| Formula | Space group | Case | Functional | Remark | E$_{vac}$ − E$_{CBM}$ [eV] | measured |
|---|---|---|---|---|---|---|
| B1 MgO | - | (001) surface, 8.4 Å thick | PBE+D3(BJ) | - | 1.62 | MgO (Fm-3m): electron affinity 1 eV |
| rhombohedral GeSb$_{2}$Se$_{4}$ | R$\bar{3}$m | (11$\bar{2}$0) surface, 3.8 Å thick | DFT-r2SCAN | - | 3.95 | - |
| monoclinic As$_{2}$Te$_{3}$ | - | (100) surface, 13.9 Å thick | BLYP | - | 3.84 | - |
| GaAl2N3 | P-3m1 | (11-20) surface, 5.8 Å film | DFT-r2SCAN | - | 4.25 | - |
| MgGeP2 | I-42d | (110) surface, 4.1 Å film | DFT-PBEsol | - | 4.21 | - |
| Cd2ZnTe3 | P3m1 | (11-20) surface, 6.9 Å film | DFT-PBE | - | 3.76 | - |
| hydrophilite (CaCl$_{2}$) | - | (010) surface, 9.6 Å thick | HSE06@PBE | - | 2.04 | - |
| GeSb$_{2}$SeTe$_{3}$ | - | neutral Te-site vacancy ($\mathrm{V_{Te}}$) (next to 3 Ge and 3 Sb) in a sheet, supercell size: 28 atoms | DFT-PBE | doubtful | 4.65 | - |
| BiSbSeTe2 | - | neutral Se vacancy in a sheet, 35-atom cell | DFT-PBE | - | 4.09 | - |
| trigonal GeSiCSn | P3m1 | (11$\bar{2}$0) surface, 7.5 Å thick | rev-vdW-DF2 | - | 4.26 | - |
| rhombohedral Si$_{3}$C | R3m | (11$\bar{2}$0) surface, 3.4 Å thick | DFT (LDA) | - | 4.30 | - |
| orthorhombic ordered In$_{0.6}$Al$_{0.4}$As$_{0.4}$Sb$_{0.6}$ | Imm2 | (100) surface, 4.4 Å thick | rev-vdW-DF2 | - | 3.94 | - |